{"formula": "LiVSiO4", "sg": "P4122", "xc": "r2SCAN+U", "magnetic moment per atom [Bohr magnetons per atom]": 0.00}
{"formula": "MnZrO3", "sg": "Pnma, #62", "xc": "r2SCAN+U", "magnetic moment per atom [Bohr magnetons per atom]": 0.00}
{"formula": "Mo2Sb3P2", "sg": "Imm2, #44", "xc": "r2SCAN+rVV10", "magnetic moment per atom [Bohr magnetons per atom]": 0.00}
{"formula": "Ba3MoS6", "sg": "C2, #5", "xc": "DFT (r2SCAN)", "magnetic moment per atom [Bohr magnetons per atom]": 0.00}
{"formula": "CsTl2Fe3O6", "sg": "P2_1, #4", "xc": "r2SCAN+rVV10", "magnetic moment per atom [Bohr magnetons per atom]": 0.00}
{"formula": "Ti4Te5", "sg": "P6_3/mmc, #194", "xc": "r2SCAN+rVV10", "magnetic moment per atom [Bohr magnetons per atom]": 0.00}
{"formula": "CuV8O20", "sg": "Pmm2, #25", "xc": "DFT (r2SCAN)", "remark": "the magnetic order is undecided", "magnetic moment per atom [Bohr magnetons per atom]": 0.03}
{"formula": "Ca4SiO2", "sg": "P2/m, #10", "xc": "DFT (r2SCAN)", "remark": "the magnetic order is undecided", "magnetic moment per atom [Bohr magnetons per atom]": 0.03}
{"formula": "Cr4Si3", "sg": "Cmcm, #63", "xc": "DFT (r2SCAN)", "magnetic moment per atom [Bohr magnetons per atom]": 0.00}
{"formula": "copper aluminate", "sg": "C2/m, #12", "xc": "r2SCAN+U+rVV10", "magnetic moment per atom [Bohr magnetons per atom]": 0.00}
{"formula": "CrNiC", "sg": "Pnma", "xc": "DFT (r2SCAN)", "magnetic moment per atom [Bohr magnetons per atom]": 0.00}
{"formula": "Mg2CrRuO6", "sg": "R3, #146", "xc": "r2SCAN+U", "magnetic moment per atom [Bohr magnetons per atom]": 0.00}
{"formula": "Ni5FeTe4", "sg": "Pc", "xc": "DFT (r2SCAN)", "magnetic moment per atom [Bohr magnetons per atom]": 0.00}
{"formula": "Hf3Ni4Bi4", "sg": "I-42m, #121", "xc": "DFT (r2SCAN)", "magnetic moment per atom [Bohr magnetons per atom]": 0.00}
{"formula": "Cu2VO3", "sg": "P2_1, #4", "xc": "r2SCAN+U", "remark": "the magnetic order is undecided", "magnetic moment per atom [Bohr magnetons per atom]": 0.17}
{"formula": "Mg3Mn2N4", "sg": "Cm, #8", "xc": "DFT (r2SCAN)", "magnetic moment per atom [Bohr magnetons per atom]": 0.00}